ZnNbF6 (space group Fm-3m, cubic), (001)-plane biaxial strain: -1.5%, cell clamped out of plane by DFT (r2SCAN) (remark: doubtful: the average over energy may be far from the value at the Fermi level itself, and can even change the other way) => electronic density of states near the Fermi level (within about 0.2 eV) 1.838 states/eV per atom